Calculated properties

a free-standing (110) film of 8 cation layers cut from monoclinic (P21/c) HfO2, with 3 H2O taken up on each face per 38 Å² cell; one-shot HSE06 on r²SCAN+rVV10 orbitals and geometries (remark: not checked against measurements; sensitive to the arrangement of H; the k-mesh can miss a band edge); ionisation energy (mean of both faces) 6.90 eV; electron affinity (mean of both faces) 0.94 eV; computed band gap (counting any surface states) 6.0 eV
titanium-doped Hf$_{0.5}$Zr$_{0.5}$O$_{2}$, monoclinic P21/c polymorph, 12.5% cation-site doping, unstressed, disorder represented by a single Hf$_{14}$Zr$_{14}$Ti$_{4}$O$_{64}$ quasirandom cell; HSE06 hybrid DFT (remark: not checked against measurements); computed band gap (counting any defect levels) 4.7 eV